1. a-InGaZnO4 (cooling rate 270 K/ps), In atom (with a share of the trapped electrons; neighbours O at 2.19, 2.21, 2.31 and 2.31 Å; nearest metal In at 2.83 Å; 3.45 Å from the defect) at interstitial H (charge -1; as a hydroxyl; nearest metals Ga at 2.5 Å, In at 2.7 Å, Zn at 3.0 Å, In at 3.4 Å and In at 3.5 Å): r²SCAN (remark: a learned potential made the glass; it may ionize in a larger cell; metals trap two of the electrons, and in HSE06 such forms are almost never as stable as charge +1) number of s electrons gained within the atom's sphere on introducing the defect 0.14